According to r²SCAN, CeYCu$_{2}$Si$_{2}$ in P-3m1, No. 164 has a ⟨V$_{Bader}$⟩(Ce) of 21.1 Å3, a ⟨V$_{Bader}$⟩(Y) of 15.3 Å3, a ⟨V$_{Bader}$⟩(Cu) of 17.2 Å3 and a ⟨V$_{Bader}$⟩(Si) of 23.1 Å3.
According to r2SCAN+U, monoclinic LiV$_{2}$(PO$_{4}$)$_{3}$ has an elastic shear modulus of 58.4 GPa, a Young's modulus of 139 GPa, a Poisson's ratio (μ) of 0.19, a crystallographic density D$_{x}$ of 3.14 g/cm3, a bulk modulus (K) of 73.2 GPa and a Ranganathan–Ostoja-Starzewski anisotropy index of 0.27.
At the r2SCAN+U level, NH$_{4}$NaNi$_{3}$(P$_{2}$O$_{7}$)$_{2}$·2H$_{2}$O in C2/c, No. 15 shows a magnetic moment per atom of 0.0 μ_B/atom.
According to r²SCAN, La$_{3}$Au$_{2}$Ge$_{2}$ in C2/m, No. 12 has a shortest Ge–Ge bond length of 2.69 Å, an Au–Ge nearest-neighbor distance of 2.71 Å and a La–Au nearest-neighbor distance of 3.13 Å.
At the r²SCAN level, K$_{2}$CdBe$_{2}$S$_{4}$ in C2/m, No. 12 shows an E$_{form}$ of -1.2 eV atom⁻¹.
According to r²SCAN, YHf$_{2}$Ru$_{3}$ in P4/mmm, No. 123 has a σ$_{abs}$/V for a small spherical nanoparticle in water at λ = 400–700 nm of 13 μm²/μm³ and a σ$_{abs}$/V for a small spherical nanoparticle in water at λ = 700–1350 nm of 5.6 μm²/μm³.
At the r²SCAN level, Y$_{2}$In$_{2}$AlSn$_{3}$ in Pmmm, No. 47 shows an aluminum 3p occupation number per atom of 2.0, a centre of gravity of the occupied Al 3p states with respect to the Fermi energy of -3.20 eV, a tin 5s occupation number per atom of 1.4, a centre of gravity of the occupied Sn 5s states with respect to the Fermi energy of -7.20 eV, a tin 5p occupation number per atom of 2.5 and a centre of gravity of the occupied Sn 5p states with respect to the Fermi energy of -3.18 eV.
According to r²SCAN, YScZn4 in F-43m has an average Y Bader charge of 1.48 e, an average Sc Bader charge of 1.40 e and an average Zn Bader charge of -0.72 e.
At the r²SCAN level, the 193Ir Mössbauer resonance in FeRhIr$_{6}$ in P4/mmm, No. 123 shows a site-averaged isomer shift δ$_{IS}$ (rel. to Ir metal) of 0.30 mm/s.
At the r²SCAN level, Ti$_{3}$TaC$_{2}$N$_{2}$ in R-3m, No. 166 shows a lightness (L*) of 64, an a* of 9, a b* of 6 and a colour coordinate C* (CIELAB) of 11.
According to r2SCAN+U+rVV10, NaCd$_{2}$MnBr$_{8}$ in P2/m, No. 10 has an E$_{form}$ of -1.1 eV atom⁻¹.
At the r2SCAN+U+rVV10 level, AgMo$_{6}$Br$_{13}$ in P-1, No. 2 shows an E$_{form}$ of -0.5 eV atom⁻¹.
At the r²SCAN level, YbPtAl in Pnma shows an elastic stiffness constant C$_{44}$ of 61.5 GPa, an elastic stiffness constant C$_{55}$ of 37.2 GPa and an elastic stiffness constant C$_{66}$ of 32.1 GPa.
According to r²SCAN, CsNp(PO$_{4}$)$_{2}$ in P-3, No. 147 has an ab-plane hole mass of 22 m_e.
According to r2SCAN+rVV10, La$_{5}$ScSe$_{6}$ in C2/m, No. 12 has a computed E$_{g}$ of 0.0 eV.
At the HSE level, Rh$_{2}$WO$_{6}$ in P4$_{2}$/mnm, No. 136 shows a computed E$_{g}$ of 1.2 eV.
At the r²SCAN level, Sc$_{4}$CuZn$_{2}$Al in R-3m, No. 166 shows an ε$_{2}$ at 0.5 eV excluding the intraband (Drude) term of 32, an ε$_{2}$ at 0.75 eV excluding the intraband (Drude) term of 11, an ε$_{2}$ at 1 eV excluding the intraband (Drude) term of 9.2, an ε$_{2}$ at 1.25 eV excluding the intraband (Drude) term of 16, an ε$_{2}$ at 1.5 eV excluding the intraband (Drude) term of 20 and an ε$_{2}$ at 2 eV excluding the intraband (Drude) term of 18.
At the r2SCAN with spin–orbit coupling level, Cu$_{2}$ZrBr$_{6}$ in R-3, No. 148 shows a VB spin splitting of 0.00 meV, a valence-band spin-splitting constant of 0.00 eV Å, an energy separation of the spin-split conduction bands of 0.00 meV and a conduction-band spin-splitting coefficient α of 0.00 eV Å.
At the r²SCAN level, Sr2AgZn3Sn4 in P-4m2 shows a N(E$_{F}$) with SOC of 0.30 per eV per atom.
At the r²SCAN level, Sc$_{2}$MgPd$_{4}$Al in R-3m, No. 166 shows an E$_{form}$ of -0.9 eV atom⁻¹.
At the r2SCAN+rVV10 level, Ba$_{8}$Rh$_{3}$Ag in R-3m, No. 166 shows a Ba–Rh nearest-neighbor distance of 3.03 Å and a Ba–Ag nearest-neighbor distance of 3.26 Å.
According to HSE, CaAgTaS$_{4}$ in Cmcm, No. 63 has a computed smallest valence-to-conduction band separation at the same k-point of 2.84 eV, a computed E$_{g}$ (with SOC) of 2.76 eV and a computed SOC-corrected minimum direct gap of 2.83 eV.
At the r2SCAN+rVV10 level, NdYNBr$_{3}$ in C2/m, No. 12 shows an effective mass of electrons of 1.50 m_e.
According to r2SCAN+rVV10, C$_{11}$H$_{15}$FN$_{2}$O$_{5}$ in C2, No. 5 has an electron DOS effective mass of 7.9 m_e, an effective conduction band density of states (300 K) of 5.6e+20 cm^-3, an energy offset of the second conduction band from the first of 0.02 eV, a m$_{h}$* of 4.6 m_e, a valence band DOS mass of 5.3 m_e and a hole effective density of states (Nv) at 300 K of 3e+20 cm^-3.